First-principles data

Al12Si3Ta2Ti3 [#139] by DFT (PBE) -> average volume per atom 15.5 A^3/atom